Simulation summary

We ran rVV10 on H8N2ClF [F-43m] and found that its enthalpy of formation is -0.76 eV/atom.

We ran SG4 on CdHg2S2Se [Cmc2_1] (remark: doubtful: it includes the strain energy of another functional's geometry) and found that its enthalpy of formation is -0.27 eV/atom.

When W4ReS9Te [Cm] is calculated with DFT (r2SCAN) (remark: doubtful: it includes the strain energy of another functional's geometry), the enthalpy of formation is -0.71 eV/atom.

When Zr2TiN2 [C2/m] is calculated with optB88-vdW (remark: doubtful: it includes the strain energy of another functional's geometry), the enthalpy of formation is -1.68 eV/atom.

We ran hybrid DFT (HSE06) on TiTa4NbGe3 [R3] and found that its enthalpy of formation is -0.02 eV/atom.

When MoFe3Ir12 [P4/mmm] is calculated with MACE-MPA-0 (machine-learned potential) (remark: not the ground state), the enthalpy of formation is -0.11 eV/atom.

We ran OFR2 on Ta2Nb3Ge [Cmmm] (remark: doubtful: it includes the strain energy of another functional's geometry) and found that its enthalpy of formation is -0.15 eV/atom.

When Yb2Ni4As3P [Amm2] is calculated with hybrid DFT (HSE06), the enthalpy of formation is -0.80 eV/atom.

When K3NaO2 [P-3m1] is calculated with SevenNet-0+D3(BJ) (machine-learned potential) (remark: doubtful: it relaxed to a cell whose proportions differ from the given one's by over 8%), the enthalpy of formation is -1.12 eV/atom.

We ran hybrid DFT (HSE06) on Sr2GaSbP [P2_1/m] (remark: doubtful: it includes the strain energy of another functional's geometry) and found that its enthalpy of formation is -0.89 eV/atom.

When TaPt2 [Immm] is calculated with PET-MAD-S 1.6 (machine-learned potential), the enthalpy of formation is -0.79 eV/atom.

As measured, Ge3N4 (phase not stated) has a formation enthalpy of -65.3 kJ/mol, or -0.0967 eV/atom (298 K). We ran PET-OMat-S (machine-learned potential) on phenacite-type trigermanium tetranitride and found that its enthalpy of formation is -0.10 eV/atom.

When Ca3Mg2Al7 [C2/m] is calculated with PET-MAD-S 1.6 (machine-learned potential), the enthalpy of formation is -0.25 eV/atom.

We ran DFT (LDA) on Hg3BiI3 [Pm] (remark: doubtful: it includes the strain energy of another functional's geometry) and found that its enthalpy of formation is -0.35 eV/atom.

We ran DFT (PBEsol) on scandium monosilicide (ScSi) [Pnma] and found that its enthalpy of formation is -0.91 eV/atom.

We ran hybrid DFT (HSE06) on MgZn4Se4Te [Cm] and found that its enthalpy of formation is -0.92 eV/atom.

When CsSrBi [P4/nmm] is calculated with DFT (PBEsol), the enthalpy of formation is -0.73 eV/atom.

We ran DFT (PBEsol) on Pb5SnSeS5 [Pm] and found that its enthalpy of formation is -0.53 eV/atom.

We ran WC on Sc4Ru2PdGa [R-3m] (remark: doubtful: it includes the strain energy of another functional's geometry) and found that its enthalpy of formation is -0.71 eV/atom.

We ran SCAN on Ag3InTiSe4 [P-43m] and found that its enthalpy of formation is -0.50 eV/atom.

When Ba4RhAu [P4/mmm] is calculated with PET-OMat-S (machine-learned potential), the enthalpy of formation is -0.31 eV/atom.

We ran r²SCAN+rVV10 on CsNaPbF6 [P312] (remark: doubtful: it includes the strain energy of another functional's geometry) and found that its enthalpy of formation is -2.61 eV/atom.

When Mg2Au3Ag3 [Immm] is calculated with DFT (PBEsol), the enthalpy of formation is -0.27 eV/atom.

When Y2CuGa [Fm-3m] is calculated with SevenNet-0 (machine-learned potential), the enthalpy of formation is -0.45 eV/atom.